First-principles data

[r2SCAN] Fe₂CoCuN (space group P4/mmm): mean Bader charge on iron atoms = 0.68 e, mean Bader charge on cobalt atoms = 0.40 e, mean Bader charge on copper atoms = -0.26 e, mean Bader charge on nitrogen atoms = -1.51 e
[r²SCAN+rVV10] CsNa₂AlSb₂ (space group Ibam): 5p-projected electron count per Cs site in the occupied bands = 6.0, mean energy of the filled cesium 5p states measured from the valence band edge = -9.93 eV, 3p-projected electron count per Al site in the occupied bands = 2.1, 5s-projected electron count per Sb site in the occupied bands = 1.6, mean energy of the filled antimony 5s states measured from the valence band edge = -8.38 eV, 5p-projected electron count per Sb site in the occupied bands = 4.2
[r2SCAN] Sc₂SnP (space group Cmcm): Sc-3d N(EF) per eV per Sc atom = 0.56, Sn-5s N(EF) per eV per Sn atom = 0.006, Sn-5p N(EF) per eV per Sn atom = 0.30, P-3p N(EF) per eV per P atom = 0.035
[r²SCAN+rVV10] FrYbTe2 (space group R-3m): mean atoms-in-molecules (AIM) basin volume for Fr = 44.1 Å^3, mean atoms-in-molecules (AIM) basin volume for Yb = 17.1 Å^3, mean atoms-in-molecules (AIM) basin volume for Te = 48.5 Å^3